Calculated properties

[PBEsol] GaAl₂P₃ (space group I4̄m2), at 2 GPa: atomic volume = 19.9 Å³ per atom
[MACE-MPA-0 (machine-learned potential)] MgCuO2 (space group P4/mmm): second-order elastic constant C11 = 314.6 GPa, second-order elastic constant C12 = 202.6 GPa, second-order elastic constant C13 = -2.31 GPa, second-order elastic constant C33 = 260.8 GPa, second-order elastic constant C44 = -7.90 GPa
[PBEsol] rutile SnO₂, +3% biaxial strain in the (100) plane: strain-induced change in total energy = 16.64 meV per atom, ⟨σ∥⟩ (tension positive) = 7.322 GPa
[PBEsol] SrCa4Mg (space group P4/mmm): formation energy = -0.02 eV atom⁻¹
[HSE06] Au₂AgCu (space group P4/mmm): atomic volume = 16.2 Å³ per atom
[Stillinger-Weber (force field)] Zn₃SSeTe (space group Cm): atomic volume = 23.8 Å³ per atom
[PBEsol] CaNa₂SiSTe₃ (space group Cm): lowest zone-center optical phonon frequency (negative if imaginary) = 52.37 cm-1
[r²SCAN] Sr₂InO₃Cl (space group P4/nmm), on the lattice of Ba2InO3Cl: lowest zone-center optical phonon frequency (negative if imaginary) = -76.90 cm-1, ⟨ε∞⟩ = 3.409, n_avg (long-wavelength limit, mean over directions) = 1.847, ne − no = -0.056